Calculated properties

Compound, Space group, System, Functional, Remark, Result
wurtzite ZnO, P63mc, "S on O's site next to a vacancy of Zn, charge 0, atom: S with 1 O at 1.76 Å and 2 Zn at 2.36 Å, part of the defect", r²SCAN ΔSCF, "such values missed their lab check, which had only other elements", core-level S 2p binding-energy shift (relative to S on O's site at charge 0) 1.51 eV; initial-state part of the S 2p shift (relative to S on O's site at charge 0) 1.64 eV; final-state (screening) part of the S 2p shift (relative to S on O's site at charge 0) -0.13 eV
diamond cubic Si, Fd-3m, "S on Si's site next to Te on Si's site, charge 0, atom: S with 3 Si at 2.31 Å, part of the defect", r²SCAN ΔSCF, "such values missed their lab check, which had only other elements; one k-point can split like atoms by about 0.3 eV; less sure, as charge may have moved towards the hole", core-level S 2p binding-energy shift (relative to S on Si's site at charge 0) -0.75 eV; final-state (screening) part of the S 2p shift (relative to S on Si's site at charge 0) 0.15 eV
alpha-quartz SiO₂, P3₂21, "complex formed by the O vacancy and O-site S (V_{O}–S_{O}), charge 0, atom: S with 2 Si at 2.09 to 2.10 Å, part of the defect", HSE06 ΔSCF on r²SCAN geometries, "such values missed their lab check, which had only other elements", core-level S 2p binding-energy shift (relative to S on O's site at charge 0) -0.14 eV
monoclinic HfO₂, -, "complex formed by the O vacancy and O-site S (V_{O}–S_{O}), charge +2, on the O site with 3 Hf at 2.04 to 2.14 Å, atom: S with 4 Hf at 2.43 to 2.71 Å and 6 O at 2.64 to 3.13 Å, part of the defect", PBEsol ΔSCF on r²SCAN geometries, "such values missed their lab check, which had only other elements", core-level S 2p binding-energy shift (relative to S on O's site at charge 0) 0.94 eV
2H-WS₂, -, "S-site Se (Se_{S}), 2H polytype, at the measured lattice, charge 0, atom: S with 3 W at 2.40 Å, 3.4 Å from the defect", PBEsol ΔSCF on r²SCAN geometries, "such values missed their lab check, which had only other elements", core-level S 2p binding-energy shift (relative to the perfect crystal) 0.03 eV
2H-MoS2, P63/mmc, "O on S's site next to a vacancy of Mo, 2H polytype, at the measured lattice, charge -2, atom: S with 1 S at 2.04 Å and 2 Mo at 2.40 to 2.42 Å, 1.7 Å from the defect", r²SCAN ΔSCF, "such values missed their lab check, which had only other elements", core-level S 2p binding-energy shift (relative to the perfect crystal) 0.40 eV; initial-state part of the S 2p shift (relative to the perfect crystal) 0.34 eV; final-state (screening) part of the S 2p shift (relative to the perfect crystal) 0.06 eV